Calculated properties

[GFN1-xTB (tight binding)] NbSSe, point defect Bi(Nb) in a sheet, x_Bi = 14.3%: N(E) within ~0.4 eV of E_F = 0.831 states/eV per atom
[DFT (PBE)] CuAl (space group R-3m, #166): N(E) within ~0.4 eV of E_F = 0.310 states/eV per atom